Calculated properties

* Y<sub>3</sub>ScP<sub>4</sub> [Cmmm, no. 65]: r2SCAN meta-GGA (remark: metallic, and in good metals electrons carry most of the heat) Pugh's ductility index (B/G) 1.42, v<sub>l</sub> 6.58 km/s, transverse sound velocity 3.96 km/s, Debye velocity 4.38 km/s, Debye temperature 466 K, minimal lattice thermal conductivity (k<sub>min</sub>) 1.0 W m-1 K-1